First-principles data

Compound  Space group  Case  Functional  Remark  Result
Pb₃S₂I₂  C2/m, monoclinic  -  PET-MAD-S 1.6 (machine-learned potential)  -  isotropic shear modulus μ (Hill approximation) 9.11 GPa; isotropic Young's modulus in the Voigt–Reuss–Hill (VRH) scheme 23.54 GPa; VRH Poisson's ratio 0.292; longitudinal wave speed cL in a polycrystal 2.233 km s⁻¹; speed of sound (shear waves, polycrystal) 1.210 km s⁻¹; elastic Debye temperature θD 121.9 K
Hf₂Cu₂SnSiP₂  P4̄m2, tetragonal  -  PET-MAD-S 1.6 (machine-learned potential)  -  isotropic shear modulus μ (Hill approximation) 73.36 GPa; isotropic Young's modulus in the Voigt–Reuss–Hill (VRH) scheme 185.1 GPa; single-crystal elastic constant C11 240.6 GPa; single-crystal elastic constant C12 97.03 GPa; single-crystal elastic constant C13 77.20 GPa; single-crystal elastic constant C33 192.6 GPa
LaScW₂Fe₂  Pmna, orthorhombic  SL with (m, n) = (2, 2)  SevenNet-0 (machine-learned potential)  doubtful: it relaxed to a cell whose proportions differ from the given one's by over 8%  isotropic shear modulus μ (Hill approximation) 26.95 GPa; isotropic Young's modulus in the Voigt–Reuss–Hill (VRH) scheme 75.09 GPa; VRH Poisson's ratio 0.393; longitudinal wave speed cL in a polycrystal 3.875 km s⁻¹; speed of sound (shear waves, polycrystal) 1.626 km s⁻¹; elastic Debye temperature θD 208.9 K
BaAgSb  P6₃/mmc, hexagonal  -  PET-OMat-S (machine-learned potential)  -  isotropic shear modulus μ (Hill approximation) 23.52 GPa; isotropic Young's modulus in the Voigt–Reuss–Hill (VRH) scheme 58.24 GPa; single-crystal elastic constant C11 86.12 GPa; single-crystal elastic constant C12 27.85 GPa; single-crystal elastic constant C13 20.29 GPa; single-crystal elastic constant C33 44.30 GPa
W2IrPt  Pmm2  1 + 1 superlattice  SevenNet-0 (machine-learned potential)  -  isotropic shear modulus μ (Hill approximation) 71.44 GPa; isotropic Young's modulus in the Voigt–Reuss–Hill (VRH) scheme 200.4 GPa; Γ-point frequency of the computational cell's topmost phonon branch 141.4 cm-1; VRH Poisson's ratio 0.402; longitudinal wave speed cL in a polycrystal 4.651 km s⁻¹; speed of sound (shear waves, polycrystal) 1.880 km s⁻¹
Y4CdPdAg2  P4/nmm  2 + 2 superlattice  PET-OMAD-S (machine-learned potential)  -  isotropic shear modulus μ (Hill approximation) 27.39 GPa; isotropic Young's modulus in the Voigt–Reuss–Hill (VRH) scheme 73.02 GPa; VRH Poisson's ratio 0.333; longitudinal wave speed cL in a polycrystal 3.901 km s⁻¹; speed of sound (shear waves, polycrystal) 1.953 km s⁻¹; elastic Debye temperature θD 229.9 K
Sc₂GeTe  R3̄m, rhombohedral  -  PET-OMat-S (machine-learned potential)  -  isotropic shear modulus μ (Hill approximation) 37.54 GPa; isotropic Young's modulus in the Voigt–Reuss–Hill (VRH) scheme 94.00 GPa; single-crystal elastic constant C11 110.3 GPa; single-crystal elastic constant C12 33.24 GPa; single-crystal elastic constant C13 45.39 GPa; single-crystal elastic constant C33 100.0 GPa
Lu₆InPbC₂  P4/mmm, tetragonal  SL with (m, n) = (1, 1)  MACE-MPA-0 (machine-learned potential)  -  isotropic shear modulus μ (Hill approximation) 63.79 GPa; isotropic Young's modulus in the Voigt–Reuss–Hill (VRH) scheme 153.9 GPa; VRH Poisson's ratio 0.207; longitudinal wave speed cL in a polycrystal 4.050 km s⁻¹; speed of sound (shear waves, polycrystal) 2.463 km s⁻¹; elastic Debye temperature θD 288.9 K